Calculated properties

With r2SCAN, we obtain for Y2Ga4AlInN8 (Amm2) a calculated density of 5.546 g/cc, an average nearest-neighbour interatomic distance of 1.988 Å, a lattice parameter along the a axis of 6.793 Å, a b of 6.718 Å, a cell parameter along the c axis of 9.324 Å and a ⟨dNN⟩ (In site, 4-fold coordination) of 2.130 Å.
With PET-OMAD-S (machine-learned potential), we obtain for HgS (P4_2/mnm, no. 136) a formation energy per atom of -0.16 eV atom⁻¹. Experimentally, HgS (phase not stated) has a formation enthalpy of -58.16 kJ/mol (298 K).
With PBEsol, we obtain for ZrNbMn4 (F-43m, no. 216) (spins tetrahedral) a magnetic moment of 0.00 μ_B/atom.
With PET-OMat-S (machine-learned potential), we obtain for Ta3Fe2Au (P4/mmm, no. 123) a volume of 15.4 Å^3/atom.
With HSE06, we obtain for MgZrTe2 (P6_3/mmc, no. 194) (remark: doubtful: it includes the strain energy of another functional's geometry) a formation energy per atom of -0.95 eV atom⁻¹.
With PBEsol, we obtain for Hf4CuAg3Ge8 (I-42m) a formation energy per atom of -0.39 eV atom⁻¹.
Calculations on Mg3La4Ge (P4/mmm, no. 123) with HSE12s yield a calculated Eg of 0.00 eV.
Calculations on HfMoCN (P3m1, no. 156) with PBEsol yield a calculated Eg of 0.00 eV.